## a 2-atom Pt cluster on bare C54-TiSi2(001), lowest form found, including any reaction with the surface
r2SCAN+rVV10 results
remark: may include a change of the surface itself; it reacts with the surface, and a lower structure may well be missing; the thin slab distorts; the surface is metastable, as it has a lower form
minimum Pt–Pt distance within the cluster: 3.05 Å
shortest interatomic distance to Si in the surface: 2.28 Å
total Bader charge of the cluster: -2.70 e
Hirshfeld net spin population N↑ − N↓ of the cluster: 0.0 μ_B
binding energy of the cluster to the surface, relative to the free cluster in the same frozen geometry (positive if bound): 12.52 eV

## Pt4 cluster on Rh(111), lowest-energy flat-lying configuration
DFT (PBEsol) results
minimum Pt–Pt distance within the cluster: 2.54 Å
shortest interatomic distance to Rh in the surface: 2.52 Å
total Bader charge of the cluster: -0.62 e
Hirshfeld net spin population N↑ − N↓ of the cluster: 0.0 μ_B
binding energy of the cluster to the surface, relative to the free cluster in the same frozen geometry (positive if bound): 12.05 eV